First-principles data

formula, symmetry, case, method, remark, result
Mg2Pt9Ni, P4/mmm, "Li substitutional on Mg (LiMg), site fraction 1/8", r2SCAN meta-GGA, -, a 3.893 Å; lattice constant c 11.71 Å; mean distance between the dopant and its 12 nearest neighbours 2.749 Å; ΔV_atom/V_atom -0.170 %
RbHgTlCl6, P312, -, DFT (PBEsol), doubtful, orientationally averaged effective hole mass (harmonic average) 3.966 m₀